DFT results

At the DFT-r2SCAN level, AlZnNi [Imma] shows an E_form of -0.3 eV atom⁻¹.